First-principles data

compound & symmetry & functional & computed band gap [eV] \\
\hline
Ca4HfZr3S12 & Pm & B1WC & 1.55 \\
Au2GaAl2 & Cmc2_1 & HSE06 & 0.00 \\